Task: estimate the r2SCAN result for MnGaAl (Amm2).
Answer: largest local moment 2.38 μ_B, Js 0.00 T, absolute spin polarisation at the Fermi level 0.00 % and magnetic energy difference ΔE = E_other − EFM (lowest-energy other order) -34 meV per magnetic atom